Simulation summary

Task: estimate the DFT (PBEsol) result for RbCdIrBr5Cl (space group P1).
Answer: incompressibility 15 GPa

Task: estimate the DFT (r2SCAN) result for Ga1 Ge2 Mg1 Sr1 (space group I-4m2).
Answer: incompressibility 53 GPa